Relaxed structures from a DFT study of interstitial Na at the Te core of the Frank partial of interstitial type in CdTe (F-43m)

They can include metastable forms and reference structures, such as a clean host or a free molecule. Learned potentials proposed many of the starting structures, and made any amorphous part.

The defect in the dipole's cell (Cd312NaTe312, net moment 1 μB), relaxed in r2SCAN:
625
Lattice="24.1519 -24.6526 0.0031 23.9229 24.6526 -0.1369 0 0 18.5481" pbc="T T T"
Te 22.634 -0.451 -0.053
Cd 41.637 2.278 -0.065
Te 33.552 3.317 -0.064
Cd 35.856 5.063 -0.061
Te 19.88 7.147 -0.054
Te 28.054 7.087 -0.082
Cd 22.603 8.014 -0.069
Cd 30.729 8.104 -0.105
Te 22.678 10.865 -0.088
Te 30.767 10.98 -0.116
Cd 25.371 11.788 -0.102
Cd 17.413 12.188 -0.065
Cd 25.404 -22.218 0.009
Cd 27.922 -18.427 -0.005
Te 27.932 -15.61 -0.016
Cd 30.636 -14.793 0.01
Cd 22.639 -14.656 -0.017
Te 14.677 -12.503 0.005
Te 30.637 -11.971 -0.021
Te 22.637 -11.822 -0.024
Cd 33.407 -11.369 -0.038
Cd 25.31 -10.852 -0.024
Te 9.501 -9.486 0.003
Te 33.36 -8.513 -0.034
Cd 12.049 -8.176 -0.005
Te 25.342 -8.012 -0.03
Cd 36.135 -7.959 -0.016
Cd 19.932 -7.152 -0.029
Cd 28.05 -7.121 -0.029
Cd 6.741 -5.126 0.003
Te 36.082 -5.08 0.027
Te 19.954 -4.293 -0.036
Te 28.107 -4.269 -0.028
Cd 14.619 -3.557 -0.005
Cd 30.849 -3.44 -0.023
Cd 22.634 -3.308 -0.035
Te 6.639 -2.311 -0.009
Te 30.866 -0.551 0.008
Cd 33.59 0.349 -0.01
Cd 16.998 0.366 0.026
Cd 25.354 0.456 -0.033
Te 3.878 1.433 0.018
Te 25.325 3.31 -0.046
Te 17.041 3.359 0.02
Cd 28.047 4.228 -0.049
Cd 19.767 4.267 -0.027
Te 9.054 5.254 -0.035
Te 11.86 8.551 0
Cd 14.696 8.768 -0.007
Te 14.637 11.64 -0.037
Cd 11.812 5.803 0.372
Cd 37.716 1.995 1.051
Te 10.747 -1.763 1.824
Cd 40.484 -1.374 2.031
Te 43.104 -2.345 2.133
Te 8.014 1.593 2.061
Te 40.231 -5.811 2.192
Cd 42.981 -5.151 2.181
Te 16.036 -4.709 2.199
Cd 10.742 -4.573 2.179
Cd 7.989 -1.194 2.165
Te 40.306 1.408 2.229
Cd 5.327 2.421 2.223
Cd 45.522 2.396 2.173
Te 37.394 4.52 2.235
Cd 39.949 5.779 2.157
Te 23.98 7.083 2.249
Te 32.112 7.183 2.214
Cd 26.683 8.018 2.238
Cd 34.565 8.688 2.163
Te 26.733 10.869 2.217
Te 34.693 11.538 2.184
Cd 21.381 11.87 2.235
Cd 29.398 11.887 2.202
Te 21.414 14.707 2.21
Te 29.446 14.744 2.189
Cd 24.104 15.604 2.201
Cd 16.079 16.025 2.225
Cd 32.024 15.958 2.182
Te 24.112 18.437 2.183
Cd 26.763 19.419 2.191
Cd 24.138 23.236 2.182
Te 24.238 -23.247 2.346
Te 21.392 -19.441 2.308
Te 29.213 -19.423 2.295
Cd 24.018 -18.424 2.314
Te 16.006 -16.055 2.311
Te 31.938 -15.8 2.309
Te 23.968 -15.597 2.304
Cd 18.602 -14.885 2.299
Cd 26.63 -14.64 2.305
Te 34.687 -12.378 2.307
Te 18.646 -12.049 2.289
Te 26.637 -11.809 2.296
Cd 13.285 -11.731 2.332
Cd 29.346 -10.954 2.297
Cd 21.264 -10.921 2.291
Te 37.423 -9.057 2.298
Te 21.307 -8.073 2.286
Te 29.369 -8.115 2.291
Cd 15.957 -7.561 2.252
Cd 32.12 -7.373 2.28
Cd 23.981 -7.08 2.288
Te 8.191 -5.86 2.309
Te 32.146 -4.503 2.297
Te 24.027 -4.231 2.28
Cd 18.572 -3.377 2.297
Cd 26.738 -3.322 2.289
Te 34.906 -0.882 2.35
Te 18.571 -0.496 2.269
Te 26.762 -0.467 2.286
Cd 29.487 0.429 2.323
Cd 21.258 0.483 2.269
Te 21.193 3.343 2.284
Te 29.451 3.295 2.27
Te 12.897 4.113 2.265
Cd 23.925 4.231 2.275
Cd 32.147 4.278 2.25
Cd 15.664 4.596 2.272
Cd 7.746 6.03 2.341
Te 15.859 7.521 2.287
Cd 18.604 8.229 2.266
Te 18.653 11.087 2.252
Cd 13.338 12.73 2.284
Te 13.415 -8.887 2.351
Cd 34.928 -3.823 2.361
Te 2.859 -2.396 2.354
Cd 13.314 -0.436 2.423
Cd 10.551 9.444 2.368
Cd 37.071 0.027 4.023
Te 39.042 -2.052 4.359
Te 11.783 1.085 4.404
Cd 38.908 -4.84 4.512
Cd 44.378 -1.417 4.459
Te 44.264 1.391 4.471
Cd 9.23 2.263 4.515
Te 41.381 5.086 4.483
Te 35.965 7.917 4.479
Cd 30.733 8.108 4.533
Cd 38.49 9.281 4.495
Te 30.768 10.984 4.522
Cd 25.386 11.808 4.537
Cd 33.299 12.327 4.502
Te 25.437 14.653 4.518
Te 17.369 14.995 4.544
Cd 20.112 15.701 4.527
Cd 28.098 15.654 4.51
Te 20.122 18.52 4.498
Te 28.13 18.5 4.498
Cd 22.803 19.41 4.498
Te 22.853 22.238 4.479
Cd 25.593 -22.25 4.613
Te 25.315 -19.425 4.618
Cd 20.07 -18.514 4.624
Cd 27.95 -18.449 4.621
Te 20 -15.7 4.619
Te 27.936 -15.628 4.616
Cd 30.638 -14.805 4.614
Cd 22.632 -14.649 4.616
Te 14.699 -12.527 4.629
Te 30.634 -11.979 4.612
Te 22.63 -11.816 4.614
Cd 33.39 -11.323 4.614
Cd 17.254 -11.23 4.61
Cd 25.303 -10.849 4.611
Te 9.496 -9.476 4.64
Te 33.355 -8.481 4.61
Te 17.337 -8.382 4.592
Cd 11.986 -8.054 4.638
Te 25.34 -8.008 4.608
Cd 36.137 -7.955 4.623
Cd 19.931 -7.174 4.607
Cd 28.049 -7.117 4.609
Cd 6.81 -5.029 4.626
Te 19.979 -4.311 4.594
Te 28.105 -4.266 4.611
Cd 14.708 -4.076 4.588
Cd 30.849 -3.441 4.617
Cd 22.655 -3.303 4.6
Te 6.925 -2.183 4.632
Cd 4.184 -1.364 4.627
Te 14.908 -1.229 4.624
Te 30.866 -0.551 4.648
Te 22.663 -0.448 4.588
Cd 33.591 0.347 4.629
Cd 17.25 0.487 4.605
Cd 25.377 0.46 4.607
Te 4.11 1.452 4.596
Cd 41.613 2.286 4.565
Te 25.34 3.314 4.59
Te 33.55 3.315 4.575
Te 17.01 3.395 4.585
Cd 28.058 4.233 4.588
Cd 19.749 4.274 4.59
Te 9.105 5.069 4.6
Cd 35.854 5.058 4.575
Cd 11.967 5.4 4.6
Te 28.059 7.091 4.557
Te 19.894 7.152 4.579
Cd 22.615 8.021 4.569
Te 11.851 8.269 4.606
Cd 14.642 8.733 4.596
Te 22.694 10.875 4.551
Te 14.601 11.603 4.599
Cd 17.378 12.161 4.566
Te 12.052 -5.186 4.66
Te 36.083 -5.075 4.665
Na 10.328 -2.108 4.753
Cd 37.71 1.993 5.704
Cd 12.882 -0.512 6.514
Cd 40.48 -1.374 6.674
Te 40.228 -5.818 6.829
Cd 42.977 -5.155 6.819
Te 43.099 -2.348 6.774
Cd 45.535 2.393 6.762
Cd 39.95 5.781 6.799
Cd 34.566 8.684 6.801
Te 34.691 11.533 6.82
Cd 29.398 11.885 6.841
Te 21.411 14.702 6.844
Te 29.442 14.741 6.834
Cd 24.102 15.602 6.834
Cd 32.019 15.951 6.823
Te 24.117 18.436 6.812
Cd 26.769 19.419 6.807
Cd 24.152 23.232 6.771
Te 24.253 -23.249 6.888
Te 21.392 -19.443 6.937
Cd 24.016 -18.426 6.921
Te 31.944 -15.815 6.913
Te 23.965 -15.598 6.93
Cd 18.6 -14.884 6.935
Cd 26.626 -14.64 6.923
Te 34.688 -12.407 6.912
Te 18.641 -12.048 6.937
Te 26.633 -11.809 6.928
Cd 13.286 -11.743 6.93
Cd 29.341 -10.954 6.923
Cd 21.261 -10.921 6.935
Te 37.419 -9.067 6.935
Te 13.414 -8.899 6.924
Te 21.304 -8.072 6.93
Te 29.366 -8.115 6.927
Cd 32.116 -7.372 6.936
Cd 23.979 -7.078 6.926
Te 16.091 -4.771 6.936
Te 32.144 -4.503 6.94
Te 24.026 -4.228 6.925
Cd 18.608 -3.383 6.908
Cd 26.738 -3.32 6.931
Te 2.878 -2.395 6.911
Te 18.63 -0.498 6.912
Te 26.76 -0.465 6.938
Cd 21.31 0.489 6.92
Te 40.306 1.408 6.869
Te 21.201 3.347 6.897
Te 29.45 3.295 6.912
Te 12.889 4.011 6.888
Cd 23.934 4.236 6.904
Cd 32.147 4.277 6.89
Te 37.393 4.524 6.874
Cd 15.647 4.561 6.879
Te 5.079 5.218 6.933
Cd 7.768 6.014 6.879
Te 23.98 7.087 6.891
Te 32.112 7.182 6.853
Te 15.846 7.488 6.899
Cd 26.684 8.019 6.876
Cd 18.592 8.213 6.889
Cd 10.564 9.41 6.866
Te 26.732 10.869 6.858
Te 18.644 11.073 6.881
Cd 21.372 11.864 6.865
Cd 13.335 12.72 6.921
Cd 16.074 16.018 6.86
Te 16.004 -16.053 6.954
Cd 15.977 -7.622 6.953
Te 8.174 -5.869 6.96
Cd 34.926 -3.826 7
Te 34.901 -0.885 6.99
Cd 29.487 0.429 6.964
Te 8.042 1.562 7.01
Cd 5.345 2.407 6.957
Cd 10.733 -4.628 7.149
Cd 8.043 -1.228 7.092
Te 10.71 -1.869 7.73
Cd 37.065 0.03 8.659
Te 14.66 -0.899 8.838
Cd 11.867 5.65 8.877
Te 39.031 -2.058 8.996
Cd 38.904 -4.846 9.148
Cd 44.404 -1.418 9.082
Te 44.296 1.392 9.082
Te 41.389 5.081 9.117
Te 35.966 7.919 9.119
Cd 38.483 9.303 9.132
Cd 33.296 12.317 9.142
Te 20.131 18.524 9.132
Te 28.065 18.461 9.139
Cd 22.813 19.418 9.128
Te 22.886 22.247 9.092
Cd 25.44 -22.226 9.219
Te 25.288 -19.403 9.247
Cd 27.927 -18.434 9.23
Te 27.931 -15.617 9.239
Cd 30.635 -14.802 9.206
Cd 22.633 -14.655 9.248
Te 30.635 -11.979 9.235
Cd 33.405 -11.376 9.244
Cd 25.303 -10.85 9.245
Te 33.357 -8.52 9.245
Te 25.337 -8.009 9.246
Cd 28.046 -7.118 9.245
Te 19.97 -4.299 9.246
Cd 14.67 -3.78 9.167
Cd 22.65 -3.307 9.246
Cd 17.19 0.455 9.186
Te 3.923 1.428 9.191
Cd 41.643 2.281 9.189
Te 25.327 3.312 9.231
Te 33.551 3.315 9.213
Te 17.052 3.38 9.173
Cd 28.049 4.229 9.228
Cd 19.795 4.275 9.213
Cd 35.856 5.058 9.216
Te 19.877 7.15 9.217
Te 28.055 7.087 9.196
Cd 22.602 8.016 9.208
Cd 30.73 8.102 9.172
Te 11.865 8.427 9.206
Cd 14.686 8.736 9.198
Te 22.676 10.867 9.188
Te 30.766 10.978 9.16
Te 14.622 11.608 9.235
Cd 25.37 11.79 9.177
Cd 17.397 12.169 9.197
Te 25.41 14.633 9.158
Te 17.375 15 9.18
Cd 28.07 15.622 9.155
Cd 20.119 15.705 9.162
Cd 20.074 -18.508 9.255
Te 19.998 -15.694 9.258
Te 14.672 -12.505 9.264
Te 22.631 -11.821 9.252
Cd 17.248 -11.259 9.269
Te 9.496 -9.493 9.278
Te 17.359 -8.41 9.276
Cd 12.063 -8.237 9.302
Cd 36.132 -7.964 9.259
Cd 19.937 -7.162 9.251
Cd 6.753 -5.125 9.28
Te 36.078 -5.085 9.302
Te 28.104 -4.267 9.251
Cd 30.847 -3.438 9.257
Te 6.679 -2.302 9.289
Cd 4.022 -1.385 9.284
Te 30.865 -0.55 9.291
Te 22.649 -0.45 9.26
Cd 33.59 0.347 9.27
Cd 25.368 0.459 9.26
Te 9.077 5.222 9.258
Te 12.271 -5.399 9.35
Cd 9.175 2.463 9.455
Cd 37.728 1.991 10.335
Te 11.805 2.008 10.974
Cd 40.487 -1.374 11.298
Cd 13.453 -0.464 11.266
Te 43.107 -2.347 11.394
Cd 45.502 2.395 11.409
Te 12.978 4.509 11.379
Cd 39.952 5.782 11.427
Cd 34.565 8.683 11.441
Cd 24.101 23.237 11.435
Te 24.215 -23.246 11.545
Te 40.228 -5.822 11.464
Cd 42.976 -5.154 11.451
Te 16.016 -4.647 11.514
Te 40.326 1.409 11.492
Te 29.447 3.293 11.549
Cd 23.913 4.223 11.548
Cd 32.145 4.275 11.528
Cd 15.922 4.531 11.519
Te 37.399 4.519 11.51
Cd 7.699 6.123 11.548
Te 23.969 7.076 11.527
Te 32.112 7.179 11.491
Te 15.802 7.456 11.546
Cd 26.675 8.012 11.514
Cd 18.573 8.194 11.534
Te 26.731 10.863 11.494
Te 18.622 11.051 11.522
Te 34.691 11.531 11.461
Cd 21.354 11.847 11.507
Cd 29.397 11.887 11.479
Te 21.394 14.686 11.484
Te 29.454 14.743 11.468
Cd 24.083 15.591 11.476
Cd 16.072 16.014 11.497
Cd 32.035 15.965 11.466
Te 24.093 18.425 11.454
Cd 26.745 19.406 11.46
Te 21.383 -19.441 11.573
Te 29.184 -19.406 11.56
Cd 24.006 -18.42 11.567
Te 16.006 -16.052 11.581
Te 31.916 -15.738 11.555
Te 23.965 -15.594 11.567
Cd 18.602 -14.884 11.583
Cd 26.626 -14.639 11.556
Te 34.694 -12.444 11.562
Te 18.644 -12.047 11.594
Cd 13.298 -11.768 11.612
Te 26.636 -11.809 11.561
Cd 29.344 -10.955 11.552
Cd 21.263 -10.919 11.571
Te 37.417 -9.077 11.571
Te 13.448 -8.926 11.639
Te 21.304 -8.07 11.573
Te 29.369 -8.116 11.559
Cd 15.948 -7.51 11.555
Cd 32.121 -7.378 11.558
Cd 23.979 -7.081 11.568
Te 8.205 -5.853 11.586
Cd 10.781 -4.595 11.6
Te 32.147 -4.507 11.573
Te 24.023 -4.231 11.568
Cd 34.928 -3.825 11.636
Cd 18.579 -3.375 11.561
Cd 26.735 -3.325 11.571
Te 2.813 -2.409 11.603
Te 10.805 -1.745 11.641
Cd 7.995 -1.345 11.571
Te 34.91 -0.884 11.628
Te 18.501 -0.488 11.552
Te 26.755 -0.47 11.582
Cd 29.481 0.427 11.605
Cd 21.213 0.474 11.558
Te 7.669 1.437 11.562
Cd 5.039 2.438 11.552
Te 21.171 3.337 11.551
Cd 10.559 9.36 11.573
Cd 13.333 12.71 11.553
Cd 37.073 0.025 13.306
Te 39.052 -2.052 13.631
Cd 44.363 -1.412 13.726
Te 44.278 1.397 13.735
Te 22.837 22.239 13.744
Cd 38.911 -4.839 13.784
Cd 14.656 -3.802 13.848
Te 14.524 -0.954 13.799
Cd 41.626 2.288 13.832
Te 33.553 3.313 13.849
Te 41.379 5.088 13.756
Te 28.053 7.084 13.831
Te 35.969 7.914 13.756
Cd 22.592 8.006 13.844
Cd 30.728 8.104 13.808
Cd 38.498 9.273 13.775
Te 22.674 10.858 13.824
Te 30.768 10.98 13.796
Cd 25.368 11.787 13.81
Cd 17.361 12.139 13.84
Cd 33.297 12.33 13.779
Te 25.414 14.631 13.791
Te 17.355 14.974 13.817
Cd 28.075 15.622 13.785
Cd 20.097 15.691 13.8
Te 20.111 18.512 13.77
Te 28.085 18.462 13.771
Cd 22.79 19.409 13.769
Cd 25.393 -22.232 13.888
Te 25.28 -19.406 13.889
Cd 20.069 -18.517 13.896
Cd 27.917 -18.43 13.887
Te 20.007 -15.703 13.895
Te 27.917 -15.612 13.882
Cd 30.608 -14.771 13.873
Cd 22.639 -14.651 13.889
Te 14.71 -12.534 13.915
Te 30.635 -11.953 13.877
Te 22.636 -11.818 13.888
Cd 33.408 -11.355 13.869
Cd 17.242 -11.183 13.9
Cd 25.31 -10.854 13.884
Te 9.509 -9.477 13.918
Te 33.362 -8.504 13.876
Te 17.315 -8.329 13.899
Cd 12.029 -8.095 13.934
Te 25.345 -8.014 13.883
Cd 36.139 -7.958 13.894
Cd 19.922 -7.156 13.887
Cd 28.054 -7.125 13.882
Cd 6.777 -5.116 13.911
Te 36.086 -5.079 13.937
Te 19.952 -4.292 13.885
Te 28.107 -4.273 13.887
Cd 30.849 -3.444 13.891
Cd 22.634 -3.305 13.882
Te 6.765 -2.293 13.914
Cd 4.097 -1.393 13.906
Te 30.866 -0.555 13.924
Te 22.609 -0.448 13.882
Cd 33.59 0.346 13.903
Cd 17.087 0.395 13.893
Cd 25.336 0.453 13.889
Te 3.871 1.421 13.89
Cd 8.809 2.313 13.937
Te 25.321 3.306 13.867
Te 17.001 3.356 13.897
Cd 28.044 4.226 13.863
Cd 19.764 4.258 13.877
Te 8.895 5.127 13.884
Cd 35.86 5.054 13.851
Cd 11.691 5.356 13.889
Te 19.861 7.136 13.857
Te 11.822 8.231 13.873
Cd 14.619 8.699 13.873
Te 14.585 11.565 13.873
Te 12.145 -5.254 13.97
Te 11.604 1.884 14.087
Cd 11.518 -0.978 14.221
Cd 37.728 1.987 14.986
Cd 40.489 -1.373 15.949
Te 40.231 -5.816 16.102
Cd 42.98 -5.15 16.094
Te 43.109 -2.343 16.055
Te 40.328 1.411 16.142
Cd 45.489 2.394 16.064
Cd 39.955 5.78 16.078
Te 32.112 7.181 16.125
Cd 26.674 8.01 16.148
Cd 34.565 8.687 16.073
Te 26.729 10.861 16.128
Te 34.693 11.535 16.093
Cd 21.363 11.854 16.141
Cd 29.395 11.883 16.113
Te 21.398 14.692 16.116
Te 29.448 14.738 16.103
Cd 24.088 15.594 16.107
Cd 16.076 16.02 16.134
Cd 32.027 15.96 16.096
Te 24.094 18.428 16.086
Cd 26.748 19.404 16.084
Cd 24.098 23.237 16.055
Te 24.202 -23.246 16.224
Te 21.381 -19.442 16.215
Te 29.187 -19.393 16.215
Cd 24.002 -18.418 16.208
Te 16.009 -16.054 16.236
Te 31.911 -15.717 16.2
Te 23.967 -15.592 16.209
Cd 18.604 -14.882 16.207
Cd 26.63 -14.638 16.211
Te 34.694 -12.419 16.183
Te 18.648 -12.046 16.201
Cd 13.296 -11.753 16.216
Te 26.639 -11.809 16.204
Cd 29.348 -10.957 16.206
Cd 21.266 -10.917 16.208
Te 37.421 -9.068 16.207
Te 13.452 -8.911 16.221
Te 21.305 -8.069 16.201
Te 29.371 -8.118 16.202
Cd 15.935 -7.452 16.224
Cd 32.123 -7.381 16.198
Cd 23.98 -7.082 16.199
Te 8.184 -5.863 16.241
Te 15.976 -4.593 16.229
Te 32.147 -4.51 16.209
Te 24.021 -4.232 16.197
Cd 18.554 -3.365 16.197
Cd 26.733 -3.326 16.203
Te 2.809 -2.411 16.2
Te 18.481 -0.485 16.225
Te 26.752 -0.47 16.202
Cd 29.479 0.427 16.234
Cd 21.189 0.468 16.196
Cd 5.036 2.454 16.228
Te 21.172 3.333 16.194
Te 29.447 3.293 16.183
Cd 23.911 4.221 16.184
Cd 32.144 4.276 16.162
Te 37.399 4.521 16.15
Cd 7.702 6.146 16.217
Te 23.969 7.074 16.16
Te 15.816 7.491 16.199
Cd 18.587 8.21 16.181
Cd 10.549 9.388 16.156
Te 18.632 11.065 16.159
Cd 13.337 12.72 16.197
Cd 10.717 -4.516 16.308
Cd 34.927 -3.83 16.272
Cd 8.04 -1.41 16.262
Te 34.901 -0.889 16.261
Te 7.628 1.393 16.254
Cd 15.88 4.558 16.271
Te 12.95 4.655 16.445
Te 10.757 -1.731 16.724
Te 11.99 2.091 16.978
Cd 37.066 0.026 17.927
Cd 9.319 2.503 18.179
Te 39.037 -2.054 18.269
Cd 38.907 -4.842 18.421
Cd 44.404 -1.416 18.374
Te 14.418 -0.738 18.432
Te 44.292 1.394 18.399
Te 41.39 5.078 18.398
Te 35.967 7.923 18.391
Cd 38.485 9.305 18.412
Cd 33.297 12.324 18.413
Te 25.408 14.63 18.426
Cd 28.067 15.617 18.417
Cd 20.129 15.715 18.438
Te 20.134 18.533 18.409
Te 28.055 18.454 18.411
Cd 22.816 19.423 18.411
Te 22.885 22.251 18.401
Te 25.282 -19.396 18.531
Cd 20.075 -18.511 18.54
Te 20.003 -15.697 18.529
Cd 17.245 -11.236 18.516
Te 17.349 -8.387 18.493
Te 12.272 -5.345 18.523
Cd 3.995 -1.379 18.531
Te 17.384 15.017 18.455
